crystal  symmetry  theory  result
ScPtAl2  Cmcm  r2SCAN meta-GGA  interband part of Im ε(ω) at a photon energy of 0.5 eV 35; interband part of Im ε(ω) at a photon energy of 0.75 eV 30; interband part of Im ε(ω) at a photon energy of 1 eV 24; interband part of Im ε(ω) at a photon energy of 1.25 eV 25; interband part of Im ε(ω) at a photon energy of 1.5 eV 32; interband part of Im ε(ω) at a photon energy of 2 eV 18
Zr<sub>3</sub>Pt<sub>3</sub>ZnAl<sub>2</sub>  No. 38  r2SCAN meta-GGA  interband part of Im ε(ω) at a photon energy of 3 eV 13; interband part of Im ε(ω) at a photon energy of 5 eV 11
V<sub>2</sub>MnB<sub>2</sub>  No. 71  r2SCAN meta-GGA  interband part of Im ε(ω) at a photon energy of 3 eV 21; interband part of Im ε(ω) at a photon energy of 5 eV 11
Au2AgSn  Pmmn  r2SCAN meta-GGA  interband part of Im ε(ω) at a photon energy of 3 eV 10; interband part of Im ε(ω) at a photon energy of 5 eV 4.5
NiPd<sub>2</sub>Pt  No. 12  r2SCAN meta-GGA  interband part of Im ε(ω) at a photon energy of 0.5 eV 110; interband part of Im ε(ω) at a photon energy of 0.75 eV 91; interband part of Im ε(ω) at a photon energy of 1 eV 54; interband part of Im ε(ω) at a photon energy of 1.25 eV 40; interband part of Im ε(ω) at a photon energy of 1.5 eV 32; interband part of Im ε(ω) at a photon energy of 2 eV 22
Cu<sub>2</sub>GeTe<sub>2</sub>S  No. 44  r2SCAN meta-GGA  interband part of Im ε(ω) at a photon energy of 3 eV 7.6; interband part of Im ε(ω) at a photon energy of 5 eV 7.7
Ni2TmSi2  I4/mmm  r2SCAN meta-GGA  interband part of Im ε(ω) at a photon energy of 3 eV 9.9; interband part of Im ε(ω) at a photon energy of 5 eV 7.8
Mg<sub>3</sub>Ag  No. 59  r2SCAN meta-GGA  interband part of Im ε(ω) at a photon energy of 3 eV 4.9; interband part of Im ε(ω) at a photon energy of 5 eV 0.98